First-principles data

Task: estimate the PBE0-D3(BJ)//ωB97X-D3(BJ) result for the gas-phase oxidative addition Cu(hfac) + CH3OH → CuH(CH3O)(hfac) (hfac: hexafluoroacetylacetonate) (remark: the same calculation in ωB97M-V missed its lab check on activation energies; the saddle lies below the product).
Answer: singlet TS enthalpy relative to isolated reactants (T = 298 K) 108.2 kJ/mol

Q: What does r²SCAN+rVV10 give for a gain peak (mostly the antisymmetric C-H stretch of CH3 bonded to N; the lower in wavenumber of 2 such) in the infrared difference spectrum (after less before, reacting groups only, field normal to the surface, 20 cm-1 line width) of the step O-H* + Hf(NMe2)4 → O-Hf(NMe2)3* + HNMe2 on dimerized Ge(100)-(2×1) slab with one Ge–OH and one Ge–H bond per dimer (all Ge–OH on the same side of the row) (supercell cross-section 1.3 nm²) (remark: the product may have lower forms)?
A: The harmonic wavenumber is 2971 1/cm.